Computed values

We ran GGA-PBE on Nb2TiVSe8 [C2/m] and found that its magnetic moment is 0.19 μB/atom.

When the (111) surface of Co [Fm-3m] (6.1 Å film) is calculated with GGA-PBE, the magnetic moment is 1.69 μB/atom.

When the Fe<sub>6</sub>NbGe<sub>6</sub> (10-11) surface [P6/mmm, #191] (11.5 Å film) is calculated with GGA-PBE, the magnetic moment is 0.96 μB/atom.

We ran GGA-PBEsol on PtCo<sub>2</sub>Fe<sub>3</sub> [Cmmm, #65] and found that its magnetic moment is 1.85 μB/atom.

We ran r²SCAN on FeMnBi<sub>2</sub>O<sub>6</sub> [R3, #146] and found that its magnetic moment is 0.75 μB/atom.

We ran GGA-PBEsol on the NiAs-type CrTe (11-20) surface [P6<sub>3</sub>/mmc, #194] (8.1 Å film) and found that its magnetic moment is 1.89 μB/atom.

We ran GGA-PBE on the (110) surface of L10 PtFe [P4/mmm] (9.5 Å film) and found that its magnetic moment is 1.68 μB/atom.

When the LiPd<sub>2</sub>Mn (110) surface [Fm-3m, #225] (8.5 Å film) is calculated with GGA-PBEsol, the magnetic moment is 1.16 μB/atom.

We ran WC on a sheet of VCrBr6 and found that its magnetic moment is 0.62 μB/atom.

When FeSb [P63/mmc] is calculated with GGA-PBE, the magnetic moment is 0.63 μB/atom.

When CoFeB [Fmmm, #69] is calculated with LDA (VWN), the magnetic moment is 0.85 μB/atom.

When the C40 VSi<sub>2</sub> (0001) surface [P6<sub>4</sub>22, #181] (6.4 Å film) is calculated with GGA-PBE, the magnetic moment is 0.33 μB/atom.

We ran GGA-PBE on AgCo [R-3m, #166] and found that its magnetic moment is 0.86 μB/atom.

When Co<sub>3</sub>Ru<sub>4</sub> [R-3m, #166] is calculated with r²SCAN, the magnetic moment is 1.03 μB/atom.

We ran LDA on the Ni (111) surface (4.0 Å film) (remark: doubtful) and found that its magnetic moment is 0.71 μB/atom.

We ran GGA-PBE on a film with its surfaces parallel to the (001) planes of Cr (about 10 Å thick, with Mn for the outermost Cr) (remark: doubtful) and found that its magnetic moment is 0.79 μB/atom.

When WIrO<sub>5</sub> [Pm, #6] is calculated with r²SCAN, the magnetic moment is 0.00 μB/atom.

We ran WC on Co<sub>2</sub>FeBe [Fm-3m, #225] and found that its magnetic moment is 1.07 μB/atom.

When the AlAu<sub>2</sub>Mn (110) surface [Fm-3m, #225] (4.5 Å film) is calculated with RPBE, the magnetic moment is 1.15 μB/atom.

When the (0001) surface of Li2MnO2 [P-3m1] (10.5 Å film) is calculated with GGA-PBEsol, the magnetic moment is 1.00 μB/atom.

We ran GGA-PBE on an ultrathin sheet of GeCrTe<sub>3</sub> and found that its magnetic moment is 0.60 μB/atom.

We ran RPBE on Mn<sub>2</sub>Cu<sub>4</sub>SiGeS<sub>8</sub> [Pm, #6] and found that its magnetic moment is 0.62 μB/atom.

We ran GGA-PBE on the CoRuSi<sub>2</sub> (100) surface [P2<sub>1</sub>, #4] (9.2 Å film) and found that its magnetic moment is 0.00 μB/atom.

We ran GGA-PBEsol on the Co<sub>3</sub>Fe<sub>2</sub> (001) surface [C2/m, #12] (4.0 Å film) and found that its magnetic moment is 2.19 μB/atom.

We ran LDA on the Bi<sub>2</sub>MnCa (100) surface [P4/nmm, #129] (4.6 Å film) (remark: not the ground state) and found that its magnetic moment is 1.04 μB/atom.

When NiCoBaAs<sub>2</sub> [I-4m2, #119] is calculated with GGA-PBEsol, the magnetic moment is 0.19 μB/atom.

When FeCo (Pm-3m) is measured, the saturation moment per atom is 2.42 μB (ordered alloy). When B2 FeCo is calculated with PW91, the magnetic moment is 2.25 μB/atom.

When Pt2NiPd2 [Cm] is calculated with GGA-PBEsol, the magnetic moment is 0.35 μB/atom.

When the Al<sub>2</sub>AgCo (110) surface [P4/mmm, #123] (6.0 Å film) is calculated with GGA-PBEsol, the magnetic moment is 0.09 μB/atom.

We ran LDA on Cs2AgTiF6 [Fm-3m] and found that its magnetic moment is 0.09 μB/atom.

We ran GGA-PBE on the L12 FeNi<sub>3</sub> (111) surface [Pm-3m, #221] (8.1 Å film) and found that its magnetic moment is 1.20 μB/atom.

We ran GGA-PBE on the (110) surface of CrMnTe2 [P4/mmm] (11.5 Å film) and found that its magnetic moment is 2.17 μB/atom.